crystal & space group & case & functional & result & measured \\
\hline
HfZrN2 & P-6m2 & - & PBE & cell volume per atom 11.9 Å^3/atom & - \\
Ga1 In1 O3 & R$\bar{3}$, #148 & under biaxial strain of +0.8% in the (0001) plane & PBE+D3(BJ) & theoretical minimum direct band gap 1.831 eV & unstrained Ga1 In1 O3 (β-Ga2O3 type, C2/m): band gap 3.3 eV (approximate) \\
Cd1 In8 Pd1 & C222, #21 & - & PBEsol & electronic DOS in a window of about ±0.2 eV centered on the Fermi energy 0.443 states/eV per atom & - \\
beta-NaGaO$_{2}$ & - & - & HSE06@PBE & theoretical minimum direct band gap 4.629 eV & - \\